Calculated properties

At the r2SCAN level, Ta6PdAu [P4/mmm] shows a volume of 17.5 Å³/atom.

According to sX-LDA, MgCd3Zn2Se6 [Cm] (-1% biaxial strain in the (001) plane) has a calculated minimum direct band gap of 1.694 eV.

According to r2SCAN+rVV10, rhombohedral SbBS [R-3m] (cell parameters taken from SbBSe) has a mean NN distance of 2.407 Å and an average distance from the S site to its 3 nearest neighbors of 2.604 Å.

At the rev-vdW-DF2 level, D022 Al3Nb (+0.75% shear, axes [100] and [001]) shows a DOS near E_F (about ±0.2 eV) of 0.163 states/eV per atom, a ⟨v_F⟩ of 2.881 10⁵ m/s, a ΔE vs. the undeformed cell of 0.286 meV atom⁻¹ and a shear stress of 0.762 GPa.

According to r2SCAN+rVV10, rhombohedral Ge3Sb2Se2Te4 [R3m] has a lattice parameter a of 4.111 Å, a c-axis lattice parameter of 62.91 Å, a density of 6.113 g cm⁻³ and a mean NN distance of 2.837 Å.

According to SevenNet-0 (machine-learned potential), orthorhombic AlGa2NiIr2Ti3 [Amm2] has a K_0 of 141 GPa.

According to PBEsol, orthorhombic Pt3Rb2S4 [Fmmm] (ε_biax = -3% in the (001) plane) has a static dielectric constant of 9.8.

At the r2SCAN+rVV10 level, Sr2Ti2SnO8 [C2/m] (remark: doubtful) shows an orientationally averaged effective hole mass (harmonic average) of 1.806 mₑ.

According to PBEsol, orthorhombic Cu5Mn [Cmmm] has a DOS near E_F (about ±0.2 eV) of 0.441 states/eV per atom, a spin polarization ratio near the Fermi energy of -36.09 %, a Hill shear modulus of 60.17 GPa, a Hill Young's modulus E_H of 159.9 GPa, a largest atomic spin magnetic moment of 3.542 μB and a Poisson's ratio (Hill) of 0.329.

According to mTASK, orthorhombic Ir2Pd3PtFe2 [Pmmm] has a DOS near E_F (about ±0.2 eV) of 0.646 states/eV per atom, a spin polarization ratio near the Fermi energy of 27.93 % and a largest atomic spin magnetic moment of 3.655 μB.

At the HSE06 level, orthorhombic SnZnP14 [Pnma] (under uniaxial strain of +3% in the [010] direction, other dimensions fixed) shows a mean NN distance of 2.251 Å, a shortest Zn–X distance (X in the first shell) of 2.457 Å and a distance from Zn to its farthest first-shell neighbor of 2.513 Å.

At the LDA level, rhombohedral RuMo [R-3m] (cell parameters taken from MoAg) shows a DOS near E_F (about ±0.2 eV) of 1.137 states/eV per atom and a ⟨v_F⟩ of 4.855 10⁵ m/s.

At the MVS level, rhombohedral Nb3TiCN3 [R3m] (ε_biax = -4.5% in the (10-10) plane) shows a DOS near E_F (about ±0.2 eV) of 0.357 states/eV per atom.

According to HSE06+D3(BJ), Zr3S3Se2Te [Cm] (-4.5% biaxial strain in the (001) plane, other dimensions held) has a calculated E_g of 0.00 eV.

According to MACE-MPA-0 (machine-learned potential), monoclinic Sr2BaO3 [C2/c] has a K_0 of 77 GPa.

At the r2SCAN level, tetragonal In2NP [P4/nmm] (pressurized to 2 GPa) shows a DOS near E_F (about ±0.2 eV) of 0.135 states/eV per atom.

According to HSE06, Zr2TaTe6 [C2/m] has a DOS near E_F (about ±0.2 eV) of 0.334 states/eV per atom.

At the HSE06+D3(BJ) level, triclinic C4Br4S3 [P-1] (cell parameters taken from C4Cl4S3) shows a calculated E_g of 2.38 eV.

According to PBEsol, monoclinic Ag3P11 [Cm] has a calculated E_g of 0.64 eV.

According to r2SCAN, tetragonal TiSn2O4 [P42/mbc] (+3% [110] uniaxial strain) has an electron band mass of 1.26 mₑ.

According to TASK, cubic As4SnS8 [F-43m] (pressurized to 4.5 GPa) has a calculated E_g of 1.41 eV.

At the rVV10 level, monoclinic SnNbZr2S8 [P2/m] shows a lowest zone-center optical phonon frequency (negative if imaginary) of 43.58 cm-1.

According to Hartree-Fock, tetragonal Bi2HoO4Cl [P4/mmm] has a magnetic moment per atom of 0.50 μ_B/atom.

At the PBEsol level, orthorhombic Ta2HfC [Cmmm] (44% unlike-species pairs, Cmmm ordering) shows a DOS near E_F (about ±0.4 eV) of 0.514 states/eV per atom and a total energy with respect to the Cmmm configuration with 67% unlike-atom pairs of 138.4 meV atom⁻¹.

At the MACE-MPA-0 (machine-learned potential) level, monoclinic Sn2AgSe3 [C2/c] shows a volume of 24.9 Å³/atom.

According to r2SCAN+rVV10, trigonal SnHfZrTe6 [P3m1] has a C33 of 29.47 GPa, a C44 of 9.08 GPa and a Poisson's ratio (Hill) of 0.251.

According to PBEsol, monoclinic Bi2AuS3F [P21/m] has a R at 589 nm of 43.73 %, an optical constant n at 589 nm of 3.547, an optical constant n at 193 nm of 1.240 and an imaginary part of the refractive index at 193 nm of 1.954.

At the PET-OMat-S (machine-learned potential) level, orthorhombic SnMnPAs [I212121] (remark: not the ground state; doubtful: it relaxed to a cell whose proportions differ from the given one's by over 8%) shows a formation energy per atom of 0.00 eV per atom.

According to r2SCAN+D3(BJ), rhombohedral La2Te2S [R-3m] has a volume of 35.4 Å³/atom.

At the r2SCAN level, rhombohedral Ni3IrTi4 [R-3m] (ε_biax = +1.6% in the (0001) plane) shows a volume of 13.9 Å³/atom.

According to PET-OMat-S (machine-learned potential), MgAu2SiS4 [I-42m] (remark: without LO-TO splitting) has an ω_max(Γ) of 462 cm-1.

According to optB88-vdW, tetragonal Ga2Rh2ZrHfMg2 [P-4m2] (remark: doubtful: it includes the strain energy of another functional's geometry) has a formation energy per atom of -0.51 eV per atom.